{"formula": "non-polar orthorhombic (Pbcn) HfO2", "case": "clamped to the polar phase's (001) plane at +1% biaxial strain, in its own lowest orientation", "xc": "PBEsol", "remark": "not checked against measurements", "energy relative to the polar orthorhombic Pca2_1 film [meV per formula unit]": 97.1}